Simulation summary

With HSEsol, we obtain for MnAl [No. 123] (↑↑↓ spin order) a computed bandgap of 0.00 eV.
With HSE06, we obtain for Au7In2Ga2 [C2/m] a computed bandgap of 0.00 eV.
Calculations on LaCe2In2 [Imm2] (+1.6% uniaxial strain along [100], other dimensions held) with PBEsol yield a computed bandgap of 0.00 eV.
With r²SCAN, we obtain for NaAu3ZrSe2S2 [No. 35] (in the NaAg3ZrSe2S2 lattice) a computed bandgap of 0.28 eV.
With HISS, we obtain for NiAg [Pmma] a computed bandgap of 0.00 eV.
Calculations on CeZnIn [P63/mmc] with HISS yield a computed bandgap of 0.00 eV.
Calculations on Pt5PbP [No. 123] (+1.2% isotropic strain within the (110) plane) with rVV10 yield a computed bandgap of 0.00 eV.
With HSE06, we obtain for ZrGe2Si3N8 [Cc] a computed bandgap of 4.43 eV.
With r²SCAN, we obtain for LiSnH [No. 11] a computed bandgap of 0.00 eV.
Calculations on HfMnCoSn [No. 216] with HISS yield a computed bandgap of 1.21 eV.
Calculations on RbLiWO4 [No. 173] with evGW@r2SCAN yield a computed bandgap of 7.67 eV.
Calculations on Cs3K2AgSb2 [R-3m] (-3.6% biaxial strain in the (10-10) plane, other dimensions held) with evGW0@PBEsol yield a computed bandgap of 2.15 eV.
Calculations on a sheet of Ge2Bi2S5 with HSE12s yield a computed bandgap of 1.10 eV.
With r²SCAN, we obtain for SrCd5 [No. 216] a computed bandgap of 0.00 eV.
Calculations on FeCo2Ni [I-4m2] with HISS yield a computed bandgap of 0.00 eV.
With r²SCAN, we obtain for LiSeAsS [No. 8] (+1% isotropic strain within the (100) plane) a computed bandgap of 0.72 eV.
With r²SCAN, we obtain for Hf2ZrTiO8 [Pm] (+1% uniaxial strain along [001]) a computed bandgap of 3.92 eV.
Calculations on As5SbS4Te5 [No. 156] with HSE06+D3(BJ) yield a computed bandgap of 0.00 eV.
Calculations on Hf3ScSb2 [No. 115] with HSE06 yield a computed bandgap of 0.00 eV.
With B3PW91, we obtain for AuCoS2 [No. 194] a computed bandgap of 1.52 eV.
Calculations on 1T-PtS2 [No. 164] (shear strain of +4.5% between the [11-20] and [0001] directions) with DD-r2SCANH yield a computed bandgap of 1.06 eV. As measured, unstrained PtS2 (P-3m1) has a band gap of 0.95 eV.
Calculations on Ti2Cu3 [No. 139] (-1% isotropic strain within the (001) plane) with optB88-vdW yield a computed bandgap of 0.00 eV.
With r2SCAN0, we obtain for Al2Ga2P3As [No. 156] a computed bandgap of 2.94 eV.
With r²SCAN, we obtain for PbGe2SeTe2 [No. 71] a computed bandgap of 0.59 eV.
With HSE06, we obtain for Pd6CuAuIn2 [No. 2] a computed bandgap of 0.00 eV.
Calculations on PdCo2PtSn2 [No. 156] with PBEsol+DMFT yield a computed bandgap of 0.00 eV.
Calculations on W3C [No. 62] with LDA yield a computed bandgap of 0.00 eV.
Calculations on NiAu3In [No. 107] (pressurized to 5 GPa) with LDA yield a computed bandgap of 0.00 eV.
Calculations on Hf3Zr3FeBi2 [No. 189] with HSE06 yield a computed bandgap of 0.00 eV.
With PBEsol, we obtain for Lu3TlC [No. 221] a computed bandgap of 0.00 eV.
Calculations on TeSe3O8 [Pm] (-1% uniaxial strain along [010]) with DD-r2SCANH yield a computed bandgap of 5.62 eV.
With r²SCAN, we obtain for W5Ta [No. 123] (+2% isotropic strain within the (001) plane) a computed bandgap of 0.00 eV.